Computed values

gaseous IrHF⁺, triplet, cation of: fluorohydridoiridium
functional: ωB97X-D3(BJ)
Ir partial atomic charge (Hirshfeld): 0.96 e
H partial atomic charge (Hirshfeld): 0.09 e
F partial atomic charge (Hirshfeld): -0.05 e
integrated spin density on the Ir atom (Hirshfeld partitioning): 1.81
integrated spin density on the H atom (Hirshfeld partitioning): 0.00
integrated spin density on the F atom (Hirshfeld partitioning): 0.20